DFT results

| compound | symmetry | system | method | remark | result |
|---|---|---|---|---|---|
| In₆Ga₆P₉Sb₂As | Pm, no. 6 | - | GGA-PBEsol | - | mixing energy relative to In₂Ga₂P₃As and In₂Ga₂P₃Sb in the Pmm2 structure 2.716 meV/atom |
| Zr₂TiSnN₄Cl₄ | Fmm2, no. 42 | Sb on the Zr site, substitution level 1/6 | PBE+D3(BJ) | doubtful | net spin magnetic moment per cell 0.332 μ_B; largest atomic spin magnetic moment 0.032 μ_B |